Simulation summary

Crystal; Functional; Remark; Index of refraction (n) for 1550 nm light
non-crystalline GeSiSe (atomic ratio Ge:Si:Se = 5:35:60); r²SCAN with HSE06's shift; a learned potential made the glass; 2.262
amorphous Si25Te75; r²SCAN with HSE06's shift; a learned potential made the glass; 3.276
non-crystalline GaGeAsSe (atomic ratio Ga:Ge:As:Se = 26:38:5:31); r²SCAN with HSE06's shift; a learned potential made the glass; 3.997
non-crystalline GeSiSbTe (atomic ratio Ge:Si:Sb:Te = 11:19:8:62); r²SCAN with HSE06's shift; a learned potential made the glass; 3.465
amorphous Ge43As26Te31; r²SCAN with HSE06's shift; a learned potential made the glass; 4.710
non-crystalline AsS (atomic ratio As:S = 39:61); r²SCAN with HSE06's shift; a learned potential made the glass; 2.416
non-crystalline SiTeSe (atomic ratio Si:Te:Se = 40:8:52); r²SCAN with HSE06's shift; a learned potential made the glass; 2.322
non-crystalline InGeTeSe (atomic ratio In:Ge:Te:Se = 15:6:74:5); r²SCAN with HSE06's shift; a learned potential made the glass; 4.348
non-crystalline GeSe (atomic ratio Ge:Se = 7:93); r²SCAN with HSE06's shift; a learned potential made the glass; 2.561
amorphous Sb32In20Ge8Te40; r²SCAN with HSE06's shift; a learned potential made the glass; 5.253
amorphous Sb23As7Te41S29; r²SCAN with HSE06's shift; a learned potential made the glass; 3.987
amorphous Ge5Si5Te90; r²SCAN with HSE06's shift; a learned potential made the glass; 4.565